single-silanol-terminated (101) surface of α-cristobalite SiO₂ with a hydroxyl density of 4.9 nm⁻², etch step (*O)3Ti(OH) + HF(g) → (*O)3TiF + H2O(g) (HF replacing OH; Ti in place of the reacting Si atom), 1.63 nm² surface cell | HSE06-D3(BJ)//r2SCAN+rVV10 (remark: r2SCAN+rVV10 missed its lab check on barriers; a higher saddle may lie on the way; the saddle covers only a later part of the step; the saddle covers only part of the step) | backward barrier from the surface-bound products: 0.20 eV
H/Si(001)-(2×1), H-covered everywhere but the reaction site, reaction BH2* + H* → BH* + H2(g) (elimination from an adsorbed fragment; the group's H leaves with the other site's H) at neighbouring atoms of two dimers in one row (Ge-BH2 and Ge-H), 2.36 nm² surface cell | RPBE//r2SCAN+rVV10 (remark: not checked against measurements; a lower path may exist; other bonds change too; the path's product lies well above the lowest; the surface rearranged as it relaxed) | backward barrier from the adsorbed products: 0.94 eV
H-terminated Si(100)-(2×1), one H per dimer atom, etch step (*Si)SiCl3 + Cl(g) → *Si• + SiCl4(g) (Cl• breaking the last Si-Si back bond; once the site has reacted with 2 HCl), 1.18 nm² surface cell | RPBE//r2SCAN+rVV10 (remark: r2SCAN+rVV10 missed its lab check on barriers; a barrierless path may exist; its electronic state is in doubt; semilocal DFT tends to lower or remove radicals' barriers; the saddle covers only a later part of the step; the saddle covers only part of the step) | backward barrier from the adsorbed product state: 2.19 eV
regular O site near the interface between amorphous InGa₃Zn₂O₈ and amorphous HfO₂ on top of it, 1.4 Å into the amorphous InGa3Zn2O8 from interface 1, total charge +1, reaction: O-H → H on another O, sought towards the channel's middle | HISS (remark: one path at one site in one model; the products have a lower arrangement; not checked against measurements) | barrier height for the reverse reaction: 0.21 eV | energy change of the reaction (products minus reactants): -0.02 eV